DFT results

## Ba2V5O9 (P4/mmm, No. 123), S_O (site 4 of 4), 1/18 substitution
GGA-PBEsol results
DOS near E_F (about ±0.4 eV): 0.415 states/eV per atom

## Mg3Zn4S2Se5 (R3m, No. 160)
HSE06 hybrid DFT results
computed largest eigenvalue gap in the neighborhood of the Fermi level: 2.596 eV
computed HOMO-LUMO gap: 2.596 eV